Simulation summary

PBEsol on r2SCAN geometries run on Nb₄N₃ in No. 139, substitutional Pd impurity at the Nb site, lowest-energy inequivalent site (remark: not checked against measurements) finished: heat of solution of palladium (references: bulk Pd and bulk Nb) = 2.85 eV
LAK on r2SCAN geometries run on amorphous InGaZnO_x (In/Ga/Zn molar ratio 2/3/1), O atom (bonded to 3 In and 1 Zn; 3.46 Å from the defect) at an O vacancy (charge 0; the missing O was bonded to 1 In and 2 Ga; nearest metals Ga at 1.6 Å, In at 1.7 Å, Ga at 2.2 Å, Zn at 2.9 Å and In at 3.1 Å) (remark: such values missed their lab check; a learned potential made the glass) finished: ¹⁷O quadrupolar coupling constant C_Q = -1.98 MHz